Crystal  System  Functional  Remark  Defect formation energy at the lowest-energy site (q = -1, OH beside two trapped electrons) [eV]
interstitial hydrogen in amorphous InGaZnO<sub>4</sub>  168-atom sample no. 7, Fermi level at the conduction band minimum, against ½H2  DFT-r2SCAN  a learned potential made the glass; not checked against measurements; the trap may ionise in a larger cell; includes a lasting rearrangement of the glass  0.36